Computed values

formula & symmetry & system & functional & remark & result \\
\hline
a Si dangling bond (backed by two N and one O) with added Br near the interface of Si4O5N2 on Si(001) & - & 1.9 Å into the amorphous Si4O5N2 from interface 1 & HISS & one site in one model; shallow levels aren't counted; a lower structure may be missing & stable charge q for E$_V$ ≤ E$_F$ ≤ E$_C$ of Si 0.00 e \\
Co(CO)$_3$(NO)* + O* → Co(CO)$_2$(NO)* + CO$_2$* on Co(0001) & - & - & harmonic transition-state theory on RPBE//rev-vdW-DF2 & a ligand is bound by another atom than usual; the path's real top is probably higher; only an estimate, as no saddle converged & 300 °C reverse rate constant per site at unit coverages, log10(k/s⁻¹) 2.9 \\
a-SiO$_2$ with a free-OH surface coverage of 1.4 groups/nm² & - & etch step (*O)2SiF2 + HF(g) → (*O)SiF3 + *OH (HF breaking the Si-O back bond, with a neighbouring group of the surface as the proton's relay; once the site has reacted with 1 HF), at the Si that starts bonded to F at 1.58, F at 1.58, O at 1.59 and O at 1.60 Å, whose 1.60 Å bond breaks, 1.45 nm² cell & HSE06-D3(BJ)//r2SCAN+rVV10 with a CCSD(T) cluster correction & r2SCAN+rVV10 missed its lab check on barriers; in some methods the barrier is that of a needless saddle; one patch of a glass that a learned potential made; one site of one small amorphous model; other bonds change too; the surface is metastable, as it has a lower form & activation barrier relative to the adsorbed reactants 1.58 eV; ΔE‡_overall (maximum of E$_j$ − E$_i$ with state j after state i) 1.58 eV \\
amorphous InGaZnO_x (In/Ga/Zn molar ratio 3/2/1) & - & O atom (bonded to 2 In, 1 Ga and 1 Zn; 2.58 Å from the defect) at an O vacancy holding one H (charge -1; as H on metal; the missing O was bonded to 1 In, 2 Ga and 1 Zn; nearest metals Ga at 1.8 Å, In at 1.9 Å, Ga at 2.3 Å, Zn at 2.3 Å and Ga at 3.5 Å) & r2SCAN & such values missed their lab check; a learned potential made the glass; metals trap two of the electrons, and in HSE06 such forms are almost never as stable as charge +1 & ¹⁷O C_Q -2.05 MHz; EFG tensor asymmetry 0.77 \\
interstitial H in amorphous SnO2 & - & 156-atom sample no. 5 & r2SCAN & a learned potential made the glass; not checked against measurements; the RPA puts such levels lower in energy & energy below the CB edge at which the formation energies of the most stable +1 site and the most stable -1 site cross (hydride only for charge -1) -1.42 eV \\
Pbcn-phase HfO$_2$ with Mg and Nb substituting 3.12% and 6.25% of the cations, respectively & - & stress-free, one quasi-random Hf29Nb2MgO64 cell & PBEsol & not checked against measurements & E − E_Pca2_1 52.4 meV per formula unit \\
bare β-Ga2O3(010) & - & ordered monolayer of the amine C10H6F17N (R-NH2 → RNH2*, R = 1H,1H,2H,2H-perfluorodecyl) & r2SCAN+rVV10 on rev-vdW-DF2 geometries & not checked against measurements; the uncoated surface has a lower, rebuilt form; a small difference, which magnifies errors & energy change per molecule added on taking the packing density from 1.46 to 2.91 per nm² (negative if energy is released) -2.4 eV \\
amorphous InGaZnO$_4$ slab bearing 6.9 OH per square nanometer of surface & - & band of the Zn-O stretch of O bonded to Ga, In and Zn (mixed with the In-O stretch of O bonded to Ga, In and Zn; skeletal bend at Ga bonded to five O; one mode per cell) at the reacting site after the step O-H* + ZnEt2 → O-ZnEt* + C2H6, 1.2 nm² cell & rev-vdW-DF2 & such values missed their lab check in r2SCAN+rVV10; one small patch, and a learned potential made the glass; the product may have lower forms & band position (harmonic approximation) 674 cm-1 \\
CH$_3$CH(CH$_3$)OH(ads) → CH$_3$CH(CH$_3$)O(ads) + H(ads) on Mo(110) at an I precoverage of 5.3 nm⁻² & - & 1.12 nm² cell & harmonic transition-state theory on RPBE//rev-vdW-DF2 & any barrier to entering the layer is left out; may be too fast, as any rise to the separated fragments isn't counted & decadic logarithm of the reactive sticking coefficient at 300 °C in the absence of blocking by the layer -12.6 \\
bare tetragonal SrTiO3(001), SrO-ended & - & ordered monolayer of the amine C6H7N (R-NH2 → RNH2*, R = phenyl), 4.95 molecules per nm², 3 per cell & rev-vdW-DF2 & not checked against measurements; protons moved, so the layer isn't quite the equation's product & reaction energy per molecule relative to the uncoated surface and gas-phase molecules (negative = favorable) -0.99 eV; area-normalised energy of reaction between the uncoated substrate and the vapour (negative when exothermic) -4.9 eV/nm² \\
an O vacancy near the interface of SiO2 on Si(001) (model 3) & - & 0.1 Å into the amorphous SiO2 from interface 1, total charge 0, reaction: Si-Si + NH3 → Si-NH2 + H-Si & r2SCAN & one path at one site in one model; the bonds that change differ from those named; only H's modes are counted, with one too many at the saddle; not checked against measurements & forward-barrier shift from zero-point motion with hydrogen -0.057 eV; ZPE correction to the forward barrier (D) -0.040 eV; ZPE(transition state) − ZPE(final state) for hydrogen 0.091 eV; ZPE correction to the reverse activation energy (D) 0.064 eV; ZPE correction to the reaction energy (H) -0.148 eV; ΔE$_{ZPE}$ (reaction, D) -0.105 eV \\
MoN & Pnma, orthorhombic & one excess W atom, having taken the site of one Mo, which it pushed off & r2SCAN & - & Bader charge on W 1.70 e; magnetic moment on the W atom 0 μB; defect relaxation volume 23.7 Å³; nearest W–N separation 2.11 angstrom; nearest W–Mo separation 2.67 angstrom \\